First-principles data

When Ag substituting for Sn (7-fold site) in Ru3Sn7 [Im-3m] (1 in 28) is calculated with rev-vdW-DF2 (remark: doubtful: it includes the strain energy of another functional's geometry), the substitutional energy is 1.76 eV. We ran rMS-RPBEl on the ruthenium tin sulfide Ru3Sn2S2 [R-3m] and found that its near-Fermi-level density of states (DOS, window half-width ≈ 0.4 eV) is 0.952 states/eV per atom.